First-principles data

compound	space group	functional	remark	highest zone-center phonon [cm-1]
tetragonal RuWO4	I4_1md, tetragonal	SevenNet-0 (machine-learned potential)	without LO-TO splitting	674